Simulation summary

Calculations on gallium-site aluminum neighboring a gallium-site vacancy in monoclinic InGaZnO₄ (space group No. 10) (ordered rows of Ga and Zn, defect charge -3, C1 point symmetry) with r2SCAN meta-GGA yield an average distance between the defect Al atom and 2 neighboring O atoms of 1.777 angstrom and a total spin magnetic moment of 0 Bohr magnetons.